formula & symmetry & system & theory & remark & result \\
\hline
aluminum nitride (AlN) & - & Co interstitial migration, path: the lowest for long-range travel within one plane, charge +1 & GGA-PBEsol & not checked against measurements & migration barrier 1.45 eV; migration volume (positive if pressure raises the barrier) 6.7 Å3 \\
scandium trialuminide (Al3Sc) & Pm-3m, No. 221 & vacancy-mediated migration of Ru, on Al's site, paired with a vacancy of Al & RPBE on r²SCAN geometries & not checked against measurements; activation energies built on it missed their lab check & migration energy for three-dimensional diffusion 1.82 eV; highest saddle-point energy for solute jumps, relative to the most stable solute–vacancy pair 1.82 eV \\
diffusion of the Ni vacancy in bulk CsCl-type NiAl & - & - & r²SCAN & not checked against measurements & migration energy 2.79 eV \\
diffusion of the Al vacancy along the coincidence interface of Al3Sc(111) with Ti-terminated TiN(111) & - & matched at 1:4 surface cells, rotated by 0°, TiN strained by -3.4% and -3.4% & RPBE & the same calculation in r2SCAN missed its lab check; an idealized interface & migration barrier along [10-1] 0.98 eV; migration barrier along [-12-1] 0.98 eV; lowest activation energy for migration along the boundary minus that in the bulk 0.07 eV; migration barrier in the easiest direction minus the bulk's, plus the segregation energy 0.23 eV \\
tungsten carbide (WC) & P-6m2, No. 187 & W vacancy (V_W) diffusion, self-diffusion & HSE06 on r²SCAN geometries & not checked against measurements; a hybrid on so coarse a k-mesh is unreliable in a metal; activation energies built on it missed their lab check & migration energy for three-dimensional diffusion 4.23 eV \\
hafnium mononitride (HfN) & Fm-3m, No. 225 & vacancy-mediated migration of Ru, on N's site, paired with a vacancy of N & optB86b-vdW on r²SCAN geometries & not checked against measurements; activation energies built on it missed their lab check & migration energy for three-dimensional diffusion 3.12 eV; highest saddle-point energy for solute jumps, relative to the most stable solute–vacancy pair 1.99 eV \\
gallium(III) nitride (GaN) & - & diffusion of the Fe_Ga-V_Ga complex, path: the lowest for long-range travel within one plane, charge -3 & HSE & not checked against measurements & migration barrier 2.17 eV \\
silicon vacancy defect on the (111) surface (Si termination) of B20-structured RhSi & - & ideal cut, lowest-energy termination & r²SCAN & this method missed its lab check on pure metals' adatoms; this ideal face wouldn't be stable in equilibrium & migration barrier 1.04 eV; diffusion activation energy Q = E_f + Em, stoichiometric crystal at 300 °C 1.46 eV \\